Simulation summary

* Mn4Tl4KCs7Br12Cl12 in Cm, No. 8: r2SCAN+rVV10 formation energy -1.60 eV/atom